Calculated properties

| compound | space group | functional | result |
|---|---|---|---|
| Ag6SeF12 | R-3 | r²SCAN | Ag 4d contribution to N(E_F) in states per eV per Ag atom 0.89; Se 4p contribution to N(E_F) in states per eV per Se atom 0.027; F 2p contribution to N(E_F) in states per eV per F atom 0.19 |
| RbLiTiS3 | C2/c | r2SCAN shifted to the HSE06 gap | refractive index n along [010] at λ = 589 nm 2.55; refractive index at 589 nm in a direction 8° from the a axis 2.57; refractive index (589 nm, nearly ⊥ ab plane) 3.24 |